DFT results

- monoclinic SrNbSbO$_6$ [Cm], in the unit cell of BaNbSbO$_6$: PBEsol (remark: without LO-TO splitting) highest Γ-point phonon frequency 807 cm-1